## monoclinic BiCu4Au8 [C2/m, No. 12], Ag_Au (14-fold site), 1/16 substitution
DFT (LDA) results
density of states within about 0.4 eV of the Fermi level: 0.348 states/eV per atom

## B2 AlNi, Zn_Al, doped with 25% zinc
DFT (LDA) results
density of states within about 0.4 eV of the Fermi level: 0.470 states/eV per atom

## orthorhombic Zn4AuIr2 [Cmmm, No. 65], Va_Ir^{×}, supercell of 28 atoms
DFT-PBEsol results
density of states within about 0.4 eV of the Fermi level: 0.305 states/eV per atom

## orthorhombic Ni2PtB [Cmcm, No. 63]
DFT-PBEsol results
density of states within about 0.4 eV of the Fermi level: 0.713 states/eV per atom

## tetragonal Ni3PtGe2 [P4mm, No. 99], Ga_Ge (next to 5 Ni and 4 Pt), 1/8 substitution
DFT-HSE06 results
density of states within about 0.4 eV of the Fermi level: 0.141 states/eV per atom

## Sc3Pt2Cu3 [P-62m]
OFR2 results
density of states within about 0.4 eV of the Fermi level: 0.676 states/eV per atom

## orthorhombic Bi2Au3Mg8 [Cmmm, No. 65]
HSE12s results
density of states within about 0.4 eV of the Fermi level: 0.228 states/eV per atom

## hexagonal Mg14SiSb [P-6m2, No. 187]
DFT-r2SCAN results
density of states within about 0.4 eV of the Fermi level: 0.340 states/eV per atom

## UCo2Ge2 [I4/mmm]
optB88-vdW+SOC results
density of states within about 0.4 eV of the Fermi level: 1.954 states/eV per atom
largest spin moment on one atom: 0.005 μB

## tetragonal AgPd2Te4 [I4_1/amd, No. 141], Cl_Te, 1/16 substitution
DFT-PBEsol results
density of states within about 0.4 eV of the Fermi level: 0.542 states/eV per atom

## triclinic In3S4 [P-1, No. 2], P_S (5-fold site), 1/20 substitution
DFT (LDA) results
density of states within about 0.4 eV of the Fermi level: 0.194 states/eV per atom

## rhombohedral NiPt2Si4 [R-3m, No. 166], Va_Si^{×} (9-fold site), supercell of 28 atoms
DFT-PBEsol results
density of states within about 0.4 eV of the Fermi level: 0.358 states/eV per atom

## cubic Ag3AsO4 [P-43n, No. 218], Ta_As, 1/4 substitution
DFT-r2SCAN results
remark: doubtful: the average over energy may be far from the value at the Fermi level itself, and can even change the other way
density of states within about 0.4 eV of the Fermi level: 0.167 states/eV per atom

## trigonal Pt4HfSe9Te [P3m1, No. 156], Va_Pt^{×} (site 2 of 4), supercell of 45 atoms
HSE06+D3(BJ) results
density of states within about 0.4 eV of the Fermi level: 0.217 states/eV per atom

## rhombohedral AlZn3Mg2 [R-3m, No. 166], Li_Zn, 1/12 substitution
DFT-PBEsol results
density of states within about 0.4 eV of the Fermi level: 0.321 states/eV per atom

## tetragonal Al11NbTi4 [P4mm, No. 99], Zr_Nb, 1/4 substitution
DFT-HSE06 results
density of states within about 0.4 eV of the Fermi level: 0.314 states/eV per atom

## monoclinic ordered Ta1.25Nb0.75C [Cm, No. 8], Va_Ta^{×} (site 2 of 5), supercell of 36 atoms
r2SCAN+D3(BJ)-ATM results
density of states within about 0.4 eV of the Fermi level: 0.397 states/eV per atom

## hexagonal NiTi5Sb3 [P6_3/mcm, No. 193]
HSEsol results
density of states within about 0.4 eV of the Fermi level: 0.441 states/eV per atom

## cubic ZnSc3O [Pm-3m, No. 221], F_O, 1/7 substitution
HSE12 results
density of states within about 0.4 eV of the Fermi level: 0.349 states/eV per atom

## Ag5ZnIn [P4/mmm], Si substituting for In, 1 in 4
DFT-HSE06 results
density of states within about 0.4 eV of the Fermi level: 0.289 states/eV per atom

## triclinic Ga2Au8Mg [P-1, No. 2], Ga_Au^{×} (site 4 of 4), supercell of 33 atoms
DFT-r2SCAN results
density of states within about 0.4 eV of the Fermi level: 0.262 states/eV per atom

## orthorhombic Zn2AgMg5 [Fmmm, No. 69], Cu_Zn, 1/8 substitution
DFT-HSE06 results
density of states within about 0.4 eV of the Fermi level: 0.267 states/eV per atom

## triclinic PbSnCu8Pt6 [P-1, No. 2]
DFT-PBEsol results
density of states within about 0.4 eV of the Fermi level: 0.354 states/eV per atom
energy of mixing from Pt3Cu4Sn and Pt3Cu4Pb in the C2/m structure: 1.063 meV/atom

## tetragonal Al4NiIrRu4 [P4mm, No. 99], Ni_Ir^{×}, supercell of 40 atoms
DFT-HSE06 results
density of states within about 0.4 eV of the Fermi level: 0.527 states/eV per atom

## L12 Rh3Nb
SOGGA11 results
density of states within about 0.4 eV of the Fermi level: 0.637 states/eV per atom

## Ba2MgAu3Zn4 [P-4m2], neutral Ba interstitial, 30-atom cell
DFT-HSE06 results
density of states within about 0.4 eV of the Fermi level: 0.437 states/eV per atom

## tetragonal Pd5Ti3 [P4/mmm, No. 123], Re_Ti (next to 9 Pd and 5 Ti), 1/12 substitution
DFT-r2SCAN results
density of states within about 0.4 eV of the Fermi level: 0.671 states/eV per atom
spin polarisation near the Fermi level: -0.60 %
net spin moment of the cell: 2.01 μB
largest spin moment on one atom: 1.072 μB

## tetragonal Hf3Si2 [P4/mbm, No. 127], Cu_Hf (6-fold site), 1/18 substitution
DFT-HSE06 results
density of states within about 0.4 eV of the Fermi level: 0.433 states/eV per atom

## CaPt2In7 [Fmmm], Pb substituting for In (12-fold site), 1 in 21
DFT-PBEsol results
remark: doubtful: it relaxed to a cell whose proportions differ from the given one's by over 8%
density of states within about 0.4 eV of the Fermi level: 0.357 states/eV per atom

## monoclinic Zn5Cu6Ge [P2/m, No. 10], N_i^{×}, supercell of 24 atoms
OFR2 results
density of states within about 0.4 eV of the Fermi level: 0.252 states/eV per atom

## tetragonal ZnCuIr2 [P4mm, No. 99], Zn_Ir^{×} (next to 4 Cu and 8 Ir), supercell of 32 atoms
DFT-PBEsol results
density of states within about 0.4 eV of the Fermi level: 0.657 states/eV per atom

## Cr5MnRh6 [Cmmm]
DFT-PBEsol results
remark: not the ground state; doubtful
density of states within about 0.4 eV of the Fermi level: 1.050 states/eV per atom
spin polarisation near the Fermi level: 17.20 %
shear modulus (Hill average): 141.1 GPa
Young's modulus (Hill average): 344.9 GPa
largest spin moment on one atom: 2.563 μB
Poisson's ratio (Hill average): 0.223